{"compound": "amorphous In-Ga oxide (In:Ga = 1:5)", "system": "Ga atom (bonded to 4 O; 2.97 Å from the defect) at an O vacancy holding one H (charge +1; as H on metal; the missing O was bonded to 4 Ga; nearest metals Ga at 1.9 Å, Ga at 2.2 Å, Ga at 2.3 Å, Ga at 2.5 Å and Ga at 3.3 Å)", "method": "r2SCAN meta-GGA", "remark": "such values missed their lab check; a learned potential made the glass", "⁷¹Ga quadrupole coupling C_Q (eQV_zz/h) [MHz]": 28.2, "EFG tensor asymmetry": 0.36}
{"compound": "a-InGaZnO (In:Ga:Zn = 1:4:1)", "system": "Ga atom (bonded to 4 O; to 5 O without the defect; 2.95 Å from the defect) at an O vacancy (charge 0; the missing O was bonded to 2 Ga; nearest metals Ga at 1.7 Å, Ga at 1.7 Å, Zn at 2.7 Å, Ga at 2.9 Å and Zn at 3.1 Å)", "method": "HSE06 on r2SCAN geometries", "remark": "such values missed their lab check; a learned potential made the glass", "⁷¹Ga quadrupole coupling C_Q (eQV_zz/h) [MHz]": -30.7}
{"compound": "Ga2O3 with an amorphous structure", "system": "Ga atom (bonded to 5 O; 3.03 Å from the defect) at interstitial H (charge +1; as a hydroxyl; nearest metals Ga at 2.4 Å, Ga at 2.5 Å, Ga at 2.8 Å, Ga at 3.0 Å and Ga at 3.1 Å)", "method": "HSE06 on r2SCAN geometries", "remark": "such values missed their lab check; a learned potential made the glass; includes a lasting rearrangement of the glass", "⁷¹Ga quadrupole coupling C_Q (eQV_zz/h) [MHz]": -19.1}
{"compound": "a-Ga-Zn-O (cation ratio Ga:Zn = 2:1)", "system": "Ga atom (bonded to 4 O at 1.82 to 1.90 Å) (the highest in coupling of 4 such), defect-free, quenched sample 7", "method": "r2SCAN with semicore states", "remark": "such values missed their lab check; a learned potential made the glass", "⁷¹Ga quadrupole coupling C_Q (eQV_zz/h) [MHz]": 18.6}
{"compound": "a-In-Ga-O (cation ratio In:Ga = 1:2)", "system": "Ga atom (bonded to 4 O; 2.37 Å from the defect) at interstitial H (charge -1; as a hydroxyl; nearest metals Ga at 2.4 Å, Ga at 2.5 Å, Ga at 2.5 Å, In at 2.9 Å and Ga at 3.2 Å)", "method": "r2SCAN meta-GGA", "remark": "such values missed their lab check; a learned potential made the glass; metals trap two of the electrons, and in HSE06 such forms are almost never as stable as charge +1", "⁷¹Ga quadrupole coupling C_Q (eQV_zz/h) [MHz]": 21.2, "EFG tensor asymmetry": 0.52}